DFT results

SnCd3S2Se2 [R3m]
functional: r²SCAN
density: 6.218 g/cm³
nearest-neighbor distance averaged over all atoms: 2.799 Å
unit-cell edge length a: 4.004 Å
cell length c: 39.13 Å
average nearest-neighbor distance at the 6-coordinate Sn site: 2.920 Å

AgCuZnAl [P4mm]
functional: r²SCAN
density: 7.723 g/cm³
nearest-neighbor distance averaged over all atoms: 2.592 Å
unit-cell edge length a: 2.996 Å
cell length c: 6.320 Å
average nearest-neighbor distance at the 14-coordinate Ag site: 2.878 Å

AgGaSSe [C2/m]
functional: r2SCAN+rVV10
density: 5.158 g/cm³
nearest-neighbor distance averaged over all atoms: 2.466 Å
unit-cell edge length a: 9.083 Å
unit-cell edge length b: 3.481 Å
cell length c: 12.12 Å
interaxial angle β in the conventional cell: 104.1 deg

MgSrRh₄ [F4̄3m]
functional: r²SCAN
density: 8.293 g/cm³
nearest-neighbor distance averaged over all atoms: 2.790 Å
unit-cell edge length a: 7.485 Å
average nearest-neighbor distance at the 16-coordinate Sr site: 3.139 Å

Rb₂AlH₅ [P4/mmm]
functional: r²SCAN
density: 2.428 g/cm³
nearest-neighbor distance averaged over all atoms: 2.036 Å
unit-cell edge length a: 6.107 Å
cell length c: 3.722 Å
average nearest-neighbor distance at the 10-coordinate Rb site: 2.917 Å

TiNb₃C₂ [P3m1]
functional: r²SCAN
density: 7.008 g/cm³
nearest-neighbor distance averaged over all atoms: 2.178 Å
unit-cell edge length a: 3.113 Å
cell length c: 9.901 Å
average nearest-neighbor distance at the 3-coordinate Nb site: 2.190 Å

AgCu₂AlS₄ [I4̄2m]
functional: r²SCAN
density: 4.222 g/cm³
nearest-neighbor distance averaged over all atoms: 2.291 Å
unit-cell edge length a: 5.434 Å

Zr2InN [R3m]
functional: r²SCAN
density: 7.387 g/cm³
nearest-neighbor distance averaged over all atoms: 2.483 Å
unit-cell edge length a: 3.283 Å
cell length c: 22.49 Å
average nearest-neighbor distance at the 3-coordinate Zr site: 2.274 Å
experimental value: Zr2InN (P63/mmc): density 7.53 g/cm³ (theoretical density from lattice parameters)

Ca₂Pd₂In [Immm]
functional: r²SCAN
density: 5.898 g/cm³
nearest-neighbor distance averaged over all atoms: 2.853 Å
unit-cell edge length a: 4.463 Å
unit-cell edge length b: 5.855 Å
cell length c: 8.788 Å
average nearest-neighbor distance at the 4-coordinate In site: 2.716 Å

TiPtGe [P6̄m2]
functional: r²SCAN
density: 11.39 g/cm³
nearest-neighbor distance averaged over all atoms: 2.613 Å
unit-cell edge length a: 4.306 Å
cell length c: 2.867 Å
average nearest-neighbor distance at the 3-coordinate Pt site: 2.486 Å

Ag₂Al₃ [P3̄m1]
functional: r²SCAN
density: 5.587 g/cm³
nearest-neighbor distance averaged over all atoms: 2.585 Å
unit-cell edge length a: 4.352 Å
cell length c: 5.377 Å
average first-shell bond length around the Al site: 2.846 Å

LaAu₅ [P6/mmm]
functional: r²SCAN
density: 14.74 g/cm³
nearest-neighbor distance averaged over all atoms: 2.878 Å
unit-cell edge length a: 5.561 Å
cell length c: 4.726 Å
average first-shell bond length around the Au site: 2.831 Å